gas-phase reaction PtCl2(PMe3)2 → PtCl2(PMe3) + PMe3 by ωB97M(2)//PBE0-D3(BJ) (remark: not checked against measurements) → enthalpy of bond dissociation at 298 K 216.4 kJ/mol
Nb–Hg pair (neutral atoms, isolated), lowest electronic state found, the interaction energy over the bare nuclei's repulsion by scalar-relativistic r2SCAN (remark: not checked against measurements) → Coulomb screening function at an internuclear distance of 2.4 Å 1.03e-05, Coulomb screening function at an internuclear distance of 2.6 Å -1.56e-05, Coulomb screening function at an internuclear distance of 2.8 Å -2.54e-05
reaction SiO* → O* + Si* on Si-terminated hexagonal MoSi2(10-11) by rev-vdW-DF2 (remark: not checked against measurements) → reaction energy at infinite separation of the adsorbed species -0.23 eV
gas-phase reaction BiPhCl2 → BiCl2 + Ph by r2SCAN-D4//PBE0-D3(BJ) (remark: not checked against measurements) → enthalpy of bond dissociation at 298 K 224.3 kJ/mol